Computed values

At the DFT-r2SCAN level, Mo at the (10-11)[1-210] symmetric tilt grain boundary in hcp Ru (substituting for Ru, 7.6 solute atoms per nm²) shows a minimum Mo-Ru distance of 2.61 Å, a shortest molybdenum-molybdenum distance of 2.70 Å, a Bader charge q<sub>B</sub> of the Mo impurity of 0.71 e and a normal expansion relative to the clean grain boundary of 0.09 Å. At the DFT-r2SCAN level, substitutional Mo on Al sites at the Σ3 (112)[1-10] STGB in CsCl-structured RuAl (segregant areal density 2.29 nm^-2) shows a minimum Mo-Ru distance of 2.54 Å, a minimum Mo-Al distance of 3.00 Å, a Bader charge q<sub>B</sub> of the Mo impurity of 0.83 e and a normal expansion relative to the clean grain boundary of 0.05 Å.